the gas-phase reaction CHCOH → CHCO + H by RPBE//PBE0-D3(BJ) → molar reaction enthalpy at 298 K 249.0 kJ mol⁻¹